{"formula": "Pb3ZrHf2O9", "sg": "Pmm2", "case": "same cell size and shape as Pb3ZrTi2O9", "xc": "DFT-r2SCAN", "lowest optical phonon at the zone centre (negative if imaginary) [cm⁻¹]": 22.64, "mean electronic relative permittivity": 5.574, "long-wavelength refractive index (mean over directions)": 2.361}
{"formula": "Ge2Si", "sg": "I-4m2", "xc": "DFT-PBEsol", "lowest optical phonon at the zone centre (negative if imaginary) [cm⁻¹]": 78.57}
{"formula": "Fe6CoPt5", "sg": "P4/mmm", "xc": "MACE-MPA-0 (machine-learned potential)", "lowest optical phonon at the zone centre (negative if imaginary) [cm⁻¹]": 67.56}
{"formula": "Be12Pt", "sg": "I4/mmm", "case": "+0.75% uniaxial deformation along [001]", "xc": "DFT-PBE", "lowest optical phonon at the zone centre (negative if imaginary) [cm⁻¹]": 99.27}
{"formula": "ordered TiGa0.5Al0.5", "sg": "Cmmm", "xc": "MACE-MPA-0 (machine-learned potential)", "lowest optical phonon at the zone centre (negative if imaginary) [cm⁻¹]": 121.7}
{"formula": "In5P3As2", "sg": "R3m", "xc": "DFT-PBE", "lowest optical phonon at the zone centre (negative if imaginary) [cm⁻¹]": 32.93}
{"formula": "Hg7ZnSe3Te5", "sg": "R3m", "xc": "PET-OMAD-S (machine-learned potential)", "lowest optical phonon at the zone centre (negative if imaginary) [cm⁻¹]": 11.59}
{"formula": "Mg2Ag3In3", "sg": "P-6m2", "xc": "DFT (LDA)", "lowest optical phonon at the zone centre (negative if imaginary) [cm⁻¹]": 56.75}
{"formula": "ZnGeTe2", "sg": "P4/mmm", "xc": "PET-OMat-S (machine-learned potential)", "lowest optical phonon at the zone centre (negative if imaginary) [cm⁻¹]": -72.60}
{"formula": "Si2CGe", "sg": "I-42d", "case": "(100) in-plane biaxial strain of +1.5%", "xc": "PET-OMat-S (machine-learned potential)", "lowest optical phonon at the zone centre (negative if imaginary) [cm⁻¹]": 148.8}
{"formula": "silver chromium diselenide", "sg": "R3m", "xc": "CHGNet 0.3.0 (machine-learned potential)", "lowest optical phonon at the zone centre (negative if imaginary) [cm⁻¹]": -27.27}
{"formula": "SnGe2O6", "sg": "C2", "xc": "TPSS", "lowest optical phonon at the zone centre (negative if imaginary) [cm⁻¹]": 103.7}
{"formula": "ordered Mg0.5Zn0.5O", "sg": "P3m1", "case": "(0001) in-plane biaxial strain of -1.5%", "xc": "DFT (LDA)", "lowest optical phonon at the zone centre (negative if imaginary) [cm⁻¹]": 122.6, "mean electronic relative permittivity": 3.734, "long-wavelength refractive index (mean over directions)": 1.932}
{"formula": "CuRuRhNi", "sg": "F-43m", "xc": "PET-OMat-S (machine-learned potential)", "lowest optical phonon at the zone centre (negative if imaginary) [cm⁻¹]": 154.4}
{"formula": "LaBiGa2O6", "sg": "R3", "xc": "SevenNet-0+D3(BJ) (machine-learned potential)", "lowest optical phonon at the zone centre (negative if imaginary) [cm⁻¹]": 102.7}
{"formula": "PtRuGeSi", "sg": "Pmn21", "xc": "MACE-MPA-0 (machine-learned potential)", "remark": "doubtful: it relaxed to a cell whose proportions differ from the given one's by over 8%", "lowest optical phonon at the zone centre (negative if imaginary) [cm⁻¹]": 75.84}
{"formula": "CuPt-ordered InGaSb2", "sg": "R3m", "case": "-0.75% biaxial strain in the (0001) plane", "xc": "PET-OMat-S (machine-learned potential)", "lowest optical phonon at the zone centre (negative if imaginary) [cm⁻¹]": 31.41}
{"formula": "Ga2AlP3", "sg": "I-4m2", "case": "(001) in-plane biaxial strain of -2.4%", "xc": "GFN1-xTB (tight binding)", "lowest optical phonon at the zone centre (negative if imaginary) [cm⁻¹]": 85.48}
{"formula": "tetragonal magnesium fluoride", "case": "-3.6% biaxial (001) strain at constant perpendicular cell length", "xc": "PBE+D3", "lowest optical phonon at the zone centre (negative if imaginary) [cm⁻¹]": -56.75}
{"formula": "ordered Si0.5Sn0.5", "sg": "Fm-3m", "case": "(001) in-plane biaxial strain of +1.5%", "xc": "DFT-PBE", "lowest optical phonon at the zone centre (negative if imaginary) [cm⁻¹]": 156.4}
{"formula": "MgZn6O7", "sg": "R3m", "xc": "rigid-ion Morse (force field)", "lowest optical phonon at the zone centre (negative if imaginary) [cm⁻¹]": 40.58}
{"formula": "Ta2Si", "sg": "I4/mcm", "xc": "DFT-r2SCAN", "lowest optical phonon at the zone centre (negative if imaginary) [cm⁻¹]": 109.5}
{"formula": "Ti6IrAu", "sg": "Pm-3", "xc": "PET-MAD-S 1.6 (machine-learned potential)", "lowest optical phonon at the zone centre (negative if imaginary) [cm⁻¹]": 111.3}
{"formula": "Pb2SnSeTe2", "sg": "P-3m1", "xc": "DFT-PBE", "lowest optical phonon at the zone centre (negative if imaginary) [cm⁻¹]": 12.65}
{"formula": "Al5InN6", "sg": "P31m", "case": "+1.5% biaxial strain in the (0001) plane", "xc": "DFT-PBE", "lowest optical phonon at the zone centre (negative if imaginary) [cm⁻¹]": 169.0}
{"formula": "Pd3Cu", "sg": "Cmmm", "xc": "EAM (force field)", "lowest optical phonon at the zone centre (negative if imaginary) [cm⁻¹]": 75.22}
{"formula": "GaP", "sg": "R-3m", "case": "-2.4% biaxial strain in the (10-10) plane, other dimensions held", "xc": "DFT-PBE", "lowest optical phonon at the zone centre (negative if imaginary) [cm⁻¹]": 66.01}
{"formula": "RhCo3", "sg": "P21/m", "xc": "SevenNet-l3i5 (machine-learned potential)", "lowest optical phonon at the zone centre (negative if imaginary) [cm⁻¹]": 94.12}
{"formula": "SnPtSe4", "case": "freestanding sheet, +2% equibiaxial in-plane strain", "xc": "DFT-r2SCAN", "lowest optical phonon at the zone centre (negative if imaginary) [cm⁻¹]": 82.57}
{"formula": "NaSi2N3", "sg": "Cmc21", "case": "-2.4% uniaxial deformation along [010]", "xc": "DFT-PBEsol", "lowest optical phonon at the zone centre (negative if imaginary) [cm⁻¹]": 203.4, "mean electronic relative permittivity": 4.197, "long-wavelength refractive index (mean over directions)": 2.049}
{"formula": "InGa7P5As3", "sg": "Cm", "xc": "MACE-MPA-0 (machine-learned potential)", "lowest optical phonon at the zone centre (negative if imaginary) [cm⁻¹]": 55.72}
{"formula": "CsBiF4", "sg": "R-3m", "xc": "SevenNet-l3i5 (machine-learned potential)", "lowest optical phonon at the zone centre (negative if imaginary) [cm⁻¹]": -95.88}